Compound	Symmetry	Theory	Result
EuLi2SiO4	I-42m	DFT-r2SCAN	mass per unit volume 4.84 g/cm^3; energy above the lowest-energy combination of other phases 5 meV atom⁻¹; atomisation energy per atom 5.53 eV/atom
Rh2CoSe4	Cm	r2SCAN+rVV10	mass per unit volume 7.68 g/cm^3; energy above the lowest-energy combination of other phases 48 meV atom⁻¹; atomisation energy per atom 4.34 eV/atom; D(EF) 0.04 per eV per atom
Mn2Li11Br2Cl13	Immm	r2SCAN+U+rVV10	mass per unit volume 2.55 g/cm^3
NiMn2Cr2O8	C2/m	DFT-r2SCAN	mass per unit volume 5.24 g/cm^3; energy above the lowest-energy combination of other phases 101 meV atom⁻¹; atomisation energy per atom 5.11 eV/atom
Cd2Sr	P6_3/mmc	DFT-r2SCAN	mass per unit volume 6.30 g/cm^3; energy above the lowest-energy combination of other phases 29 meV atom⁻¹; atomisation energy per atom 1.66 eV/atom; D(EF) 0.53 per eV per atom
CuPd2Cl6	P21/c	r2SCAN+rVV10	mass per unit volume 4.15 g/cm^3; atomisation energy per atom 3.04 eV/atom
ReV	Pm-3m	DFT-PBE	mass per unit volume 14.08 g/cm^3; energy above the lowest-energy combination of other phases -175 meV atom⁻¹; atomisation energy per atom 6.97 eV/atom; D(EF) 0.51 per eV per atom
AlAgGd	P-62m	DFT-r2SCAN	mass per unit volume 7.48 g/cm^3; energy above the lowest-energy combination of other phases 20 meV atom⁻¹; atomisation energy per atom 3.90 eV/atom; D(EF) 0.49 per eV per atom
MnCuCsF6	P-1	r2SCAN+U	mass per unit volume 4.32 g/cm^3; energy above the lowest-energy combination of other phases -9 meV atom⁻¹
half-Heusler PtScSb	F-43m	DFT-r2SCAN	mass per unit volume 9.38 g/cm^3; energy above the lowest-energy combination of other phases -265 meV atom⁻¹; atomisation energy per atom 5.39 eV/atom
PrFe2B6	Immm	DFT-PBE	mass per unit volume 6.36 g/cm^3; energy above the lowest-energy combination of other phases 13 meV atom⁻¹; D(EF) 0.36 per eV per atom
IrScSr2O6	P2_1/c	DFT-r2SCAN	mass per unit volume 6.64 g/cm^3; energy above the lowest-energy combination of other phases -55 meV atom⁻¹; atomisation energy per atom 5.82 eV/atom; D(EF) 0.29 per eV per atom
Co2BaKO4	I-4	DFT-HSE06	mass per unit volume 4.89 g/cm^3; energy above the lowest-energy combination of other phases 47 meV atom⁻¹
AgLiF4	C2/m	DFT-r2SCAN	mass per unit volume 4.32 g/cm^3; energy above the lowest-energy combination of other phases 10 meV atom⁻¹; atomisation energy per atom 3.21 eV/atom
Au2Eu	Imma	DFT-PBE	mass per unit volume 12.55 g/cm^3; energy above the lowest-energy combination of other phases -91 meV atom⁻¹; atomisation energy per atom 3.45 eV/atom; D(EF) 0.52 per eV per atom
Mo3W3K2S6	P-6	DFT-r2SCAN	mass per unit volume 6.10 g/cm^3; energy above the lowest-energy combination of other phases 23 meV atom⁻¹; atomisation energy per atom 5.14 eV/atom